DFT results

Calculations on orthorhombic RbCuS$_{2}$ [Cmcm] with DFT-r2SCAN yield a net spin moment of 0.00 μB per atom.
Calculations on Pd4O2BrCl3 [Imm2] with DFT-r2SCAN yield a net spin moment of 0.00 μB per atom.
Calculations on anti-CdI2-type dititanium monoxide with optB86b-vdW yield a net spin moment of 0.00 μB per atom.
With DFT-r2SCAN, we obtain for tetragonal Pt$_{2}$PI [P$\bar{4}$m2] a net spin moment of 0.00 μB per atom.
Calculations on ZnGa2SnP4 [I-4] with r²SCANh yield a net spin moment of 0.00 μB per atom.
With DFT-r2SCAN, we obtain for tetragonal B$_{2}$AsP [P$\bar{4}$m2] a net spin moment of 0.00 μB per atom.
Calculations on cubic PdSnS [P2$_{1}$3] with r²SCAN+rVV10 yield a net spin moment of 0.00 μB per atom.
Calculations on trigonal K$_{2}$Cd$_{2}$W$_{2}$Te$_{4}$Br$_{3}$Cl$_{3}$ [P$\bar{3}$] with r²SCAN+rVV10 yield a net spin moment of 0.00 μB per atom.
Calculations on tetragonal AgAuInAlTe$_{4}$ [I$\bar{4}$] with HSE06+D3 yield a net spin moment of 0.00 μB per atom.
With DFT-r2SCAN, we obtain for trigonal Gd$_{2}$N [P$\bar{3}$m1] a net spin moment of 0.00 μB per atom.
Calculations on trigonal LiY$_{6}$Al$_{3}$S$_{14}$ [P3] with DFT-r2SCAN yield a net spin moment of 0.00 μB per atom.
Calculations on tetragonal La$_{2}$Bi$_{2}$Ti$_{3}$O$_{12}$ [I4/mmm] with DFT-HSE06 yield a net spin moment of 0.00 μB per atom.
With DFT-r2SCAN, we obtain for rhombohedral LaWN$_{3}$ (lanthanum tungsten nitride) [R3c] a net spin moment of 0.00 μB per atom.
Calculations on monoclinic Zn$_{2}$I$_{5}$Cl [C2] with HSEsol yield a net spin moment of 0.00 μB per atom.
Calculations on triclinic Cd$_{2}$Si$_{3}$Se$_{7}$S [P1] with DFT-r2SCAN yield a net spin moment of 0.00 μB per atom.
With r²SCAN+rVV10, we obtain for rhombohedral HfMo$_{2}$O$_{8}$ (hafnium molybdate) [R$\bar{3}$] a net spin moment of 0.00 μB per atom.